Simulation summary

HSE06 on r2SCAN geometries gives an O atom (neighbours Ga at 1.89 Å (which has 4 O), In at 2.09 Å (6 O), Zn at 2.18 Å (3 O), In at 2.18 Å (6 O); 2.99 Å from the defect) at interstitial H (charge -1; as H on metal; nearest metals Zn at 1.5 Å, Ga at 2.5 Å, Ga at 2.7 Å, In at 2.9 Å and Ga at 3.0 Å) in a-InGaZnO₄ (cooling rate 3 K/ps) (remark: such values missed their lab check; a learned potential made the glass; usually not the lowest form at this charge; includes a lasting rearrangement of the glass) a ¹⁷O quadrupolar coupling constant C_Q of 3.81 MHz and a quadrupolar asymmetry parameter ηQ of 0.50.